Simulation summary

crystal & space group & functional & remark & result \\
\hline
Cr-Al compound Cr$_{2}$Al$_{9}$ & P2$_{1}$/c & DFT (PBEsol) & - & net moment 0.09 μB per atom \\
Ti-In compound Ti$_{3}$In & Cmcm & hybrid DFT (HSE06) & doubtful: the average over energy may be far from the value at the Fermi level itself, and can even change the other way & density of states within about 0.2 eV of the Fermi level 0.558 states/eV per atom \\